DFT results

[HSE06+D3] NO2 (P-1, No. 2), 4.5 GPa: calculated band gap Eg = 3.89 eV
[rev-vdW-DF2] BrI (F-43m, No. 216): E_form = 0.25 eV/atom [experiment: BrI (Cmc21): formation enthalpy = -10.5 kJ/mol (298 K)]
[PBEsol] MnFe3Pd3Ni (Pmm2), +2.4% biaxial strain in the (001) plane: spin polarisation near the Fermi level = -54.75 %, largest single-site spin moment (m_max) = 3.467 μB, energy difference ΔE with respect to the unstrained lattice = 16.54 meV atom⁻¹, average in-plane normal stress (+ tensile, − compressive) = 8.236 GPa
[HSE06] Zn7S5Se2 (C2/m, No. 12) (remark: doubtful: it includes the strain energy of another functional's geometry): E_form = -0.61 eV/atom
[r²SCAN] Bi4Cd5Sr (P-3m1, No. 164), +0.5% strain applied along the [11-20] axis: unit-cell edge length a = 4.754 Å, length of lattice vector c = 15.83 Å, ρ = 7.934 g/cm3, average nearest-neighbour interatomic distance = 3.054 Å, shortest Cd–X distance (X in the first shell) = 2.978 Å, d_max from Cd to its first coordination shell = 3.338 Å
[rSCAN] InCo7 (Fm-3m, No. 225): spin polarisation near the Fermi level = -64.20 %, largest single-site spin moment (m_max) = 1.881 μB
[r²SCAN] Pd2Ir3 (I4/mmm, No. 139): near-Fermi-level density of states (DOS, window half-width ≈ 0.2 eV) = 1.342 states/eV per atom
[mBJ] C10H14FeN4O12 (P-1, No. 2), 8 GPa (remark: doubtful: the run may have ended in a false, metastable or unconverged electronic or spin state): total magnetic moment per atom = 0.05 μ_B/atom
[PET-OMat-S (machine-learned potential)] In2AuTi3 (P4/mmm, No. 123), biaxial ε∥ = +1.5%, (001) plane: mean atomic volume = 18.8 Å^3/atom
[LAK] InAl3PSb3 (R3m) (remark: doubtful: it includes the strain energy of another functional's geometry): E_form = -0.31 eV/atom
[PBEsol] PtRb2BrCl2I (Amm2, No. 38) (remark: doubtful): directional harmonic mean hole mass ⟨1/mh*⟩⁻¹ = 2.079 m₀
[HSE06] ZrPb2O4 (I4/mmm, No. 139): calculated Eg (direct) = 2.842 eV
[PBEsol] AuPt2NiSc4 (R-3m, No. 166): mean atomic volume = 17.3 Å^3/atom
[PBEsol] Co3RuAl2 (Cm), on the lattice of Co3NiAl2: total magnetic moment per atom = 0.11 μ_B/atom
[HSE06] AgBC4N4 (P-43m, No. 215), 1.5 GPa: calculated Eg (direct) = 6.066 eV
[SevenNet-0 (machine-learned potential)] Mg2CdZn2S5 (I-4m2): E_form = -1.01 eV/atom